Simulation summary

magnesium cadmium sulfide (MgCd5S6) in No. 156, neutral Cd_Mg, 48-atom simulation cell, with respect to the elemental phases | PBEsol | formation enthalpy: 1.5 eV
InGa5AsSb5 in No. 156, neutral V_Sb (site 5 of 5), 36-atom simulation cell, with respect to the elemental phases | PET-OMat-S (machine-learned potential) | formation enthalpy: 1.2 eV
Au2AgIn2Sn in P-4m2, neutral In-on-Ag antisite, 24-atom cell, from the pure elements | PBEsol (remark: doubtful) | formation enthalpy: -0.8 eV
La5Ag2Sb in I4/mcm, neutral La vacancy (12-fold site), 32-atom cell, from the pure elements | r2SCAN | formation enthalpy: 1.3 eV
Ca6AuAg in I4/mmm, neutral H interstitial, 32-atom cell, from the pure elements | PET-OMAD-S (machine-learned potential) | formation enthalpy: -0.8 eV
Ti4TaV3C4 in R3m, neutral V vacancy, 24-atom cell, from the pure elements | PET-MAD-S 1.6 (machine-learned potential) | formation enthalpy: 4.4 eV
Sc4GeAsTe2 in No. 10, neutral V_Ge, 32-atom simulation cell, with respect to the elemental phases | SevenNet-l3i5 (machine-learned potential) | formation enthalpy: 2.1 eV
iron nickel tin oxide (FeNiSnO4) in No. 74, neutral Ni_Sn, 28-atom simulation cell, with respect to the elemental phases | HSE06 (remark: doubtful: it includes the strain energy of another functional's geometry) | formation enthalpy: 0.3 eV